{"compound": "Al2GeI2", "system": "Sb_Ge in a sheet, substitution level 1/7", "method": "LDA", "vacuum work function [eV]": 4.77}
{"compound": "monoclinic TaNbP4 (010) surface", "space_group": "Cm", "system": "film thickness 4.9 Å", "method": "PBEsol", "vacuum work function [eV]": 4.43}